At the r2SCAN+rVV10 level, the etch step *ReCl + *Cl → ReCl2(g) (the Re is an adatom, and takes Cl from the terrace) on Re(0001) whose terrace holds 3.8 Cl atoms per nm² (A = 1.05 nm² per surface cell) (remark: the open-shell product is less sure) shows a ZPE correction to ΔE_r to the separated products of -0.03 eV. At the r2SCAN+rVV10 level, the reaction SiH2(g) + H* → SiH3* (insertion in a surface bond) at a surface Si atom on H/Si(111) (lateral cell area of 1.15 nm²) (remark: a structure isn't fully relaxed) shows a ZPE(product) − ZPE(separated reactants) of 0.15 eV.